Compound  Space group  Case  Method  Remark  net spin moment [μB/atom]
Co4In3Ni3  P3m1  same cell size and shape as Co4Pd3Ni3  r²SCAN  -  0.86
FeGa4Al  I4/mcm  +1% uniaxial strain along [110]  r²SCAN  -  0.25
wurtzite manganese monotelluride  -  +2% (10-10) biaxial strain  WC  not the ground state  2.46
CrAu2  Pnma  -  LDA  not the ground state  1.22
Ru4Ag2CuNi5  Cm  ordering with Cm symmetry, 33% of pairs unlike  GGA-PBEsol  -  0.16
TaVSn2Se8  P-1  -  PBEsol+SOC  -  0.12
Ir2CoAl2  I4/mmm  -  optB86b-vdW  -  0.44
VFe3  Pm-3n  -  LAK  doubtful  1.40
VHfTaO6  P42nm  -  WC  -  0.22
FeRhAu  P4/nmm  -  r²SCAN  doubtful: it relaxed to a cell whose proportions differ from the given one's by over 8%  1.43
FePd8  I4/mmm  on the lattice of FeCo8  SOGGA  -  0.52
L12 Fe3Ga  -  -  HISS  doubtful: the cells may be in different spin or electronic states, so their differences needn't come from the stated change  1.98
NpNi2Ge2  P4/mmm  uniaxially strained by +1% along [001]  PBEsol+SOC  doubtful  0.32
HfFe6Ir  P4/mmm  on the lattice of VFe6Ir  OFR2  -  1.66
BaLaFeSnO6  Pc  antiferromagnetic order between adjacent (001) planes  AM05+U  -  0.00
LuVPO  Pmma  +1% (100) biaxial strain  r²SCAN  -  0.00